First-principles data

According to rev-vdW-DF2//r²SCAN+rVV10, the reaction Si2H6(g) → Si2H5* + H* (dissociative adsorption) at the two atoms of one dimer (bare Si and bare Si) on clean Si(001)-2×1, strained by +3.0% in its plane (2.51 nm² cell) (remark: not checked against measurements) has an adsorption energy before reaction (negative if bound) of -0.61 eV and a reaction energy (from the separated reactants to the product) of -2.36 eV.